Computed values

formula  case  functional  remark  result
α-cristobalite SiO2(101) with 4.9 single Si-OH groups per nm²  reaction O-SiHMe(OEt)* + O3 → O-SiH(OEt)(OOOMe)* (oxidant's insertion; following O-H* + SiHMe(OEt)2 → O-SiHMe(OEt)* + EtOH; the grafted Si is bonded to one O of the surface), A = 1.63 nm² per surface cell  RPBE//r2SCAN+rVV10  not checked against measurements  reactant adsorption energy (negative if bound) 0.22 eV; product energy referenced to the separated reactants -2.04 eV; reaction energy relative to the separated reactants, product at the best site found -1.99 eV
bare Si(001)-2×1  reaction GeH3C4H9(g) → GeH2C4H9* + H* (dissociative adsorption) at neighbouring atoms of two dimers in one row (bare Si and bare Si), in-plane supercell area of 2.36 nm²  RPBE//r2SCAN+rVV10  not checked against measurements  E_ads before reaction (negative = bound) 0.12 eV